Simulation summary

Crystal	Case	Theory	Remark	Result
C–O bond scission in CO* to give C* and O* on Mo(110) at a precoverage of 8.9 Cl/nm²	1.12 nm² cell	harmonic transition-state theory on rev-vdW-DF2	this method missed its lab check on clean surfaces' barriers; the surface itself rearranges; the layer rearranges into a higher form than its reference, and a lower one may exist; the barrier may be too high, as the path starts above the reactants' lowest state	log10 of the backward rate constant in site⁻¹ s⁻¹ at 300 °C and unit coverages -11.1
the reaction RhCl(PF3)2* + Al* → Rh(PF3)2* + AlCl* on Rh(211)	-	harmonic transition-state theory on RPBE//rev-vdW-DF2	the barrier may be far too high, as the path may not begin at the reactant's lowest pose; the path may not begin at the reactant's pose; further bonds break past the saddle	log10 of the backward rate constant in site⁻¹ s⁻¹ at 300 °C and unit coverages -2.8
the reaction HI* → H* + I* on Ir(111) precovered with 7.8 CO per nm²	1.03 nm² cell	harmonic transition-state theory on RPBE//rev-vdW-DF2	the layer rearranges into a higher form than its reference, and a lower one may exist; the saddle is mainly another motion than the bond's breaking	log10 of the backward rate constant in site⁻¹ s⁻¹ at 300 °C and unit coverages -0.4
dissociation of adsorbed CH3CH2OH into adsorbed CH2CH2OH and H on CH2CHCH2-precovered Ru(0001) (2.9 CH2CHCH2 per nm²)	1.02 nm² cell	harmonic transition-state theory on RPBE//rev-vdW-DF2	-	log10 of the backward rate constant in site⁻¹ s⁻¹ at 300 °C and unit coverages 5.3
Ru(CO)4* dissociation into Ru(CO)3* and CO* on the Al/Ru-terminated RuAl(110) surface	-	harmonic transition-state theory on optB88-vdW//rev-vdW-DF2	the same calculation in rev-vdW-DF2 missed its lab check on barriers; the barrier may be far too high, as the path may not begin at the reactant's lowest pose; it probably has a faster way to split; the saddle is mainly another motion than the bond's breaking; further bonds break past the saddle	log10 of the backward rate constant in site⁻¹ s⁻¹ at 300 °C and unit coverages 9.9; log10 of the reactive sticking coefficient at 300 °C 0.0
Cl elimination from adsorbed SiH3Cl to adsorbed SiH3 on Si-terminated PtSi(011) (lattice axes b < a < c) carrying 17.7 Pt/nm²	1.58 nm² cell	harmonic transition-state theory on optB88-vdW//rev-vdW-DF2	the same calculation in rev-vdW-DF2 missed its lab check on clean surfaces' barriers; a bond is so stretched that an adsorbate may be little more than its pieces; the path may rise further; only an estimate, as no saddle converged; further bonds break past the saddle	log10 of the backward rate constant in site⁻¹ s⁻¹ at 300 °C and unit coverages 3.2